Calculated properties

compound, symmetry, method, K_0 [GPa]
Cd4OS3, P-43m, r2SCAN meta-GGA, 69
LiSr2ReN4, #11, r2SCAN+rVV10, 87
ZnGa4Sb4Te, #160, r2SCAN+rVV10, 55
Hg2BeTe3, #9, r2SCAN+rVV10, 48
LiSi2P3, Cc, r2SCAN+rVV10, 74
Sc3ZrN3, C2/m, r2SCAN meta-GGA, 167
full-Heusler Fe2TiSi, -, r2SCAN meta-GGA, 251
Hf4Fe2In5, #55, r2SCAN meta-GGA, 100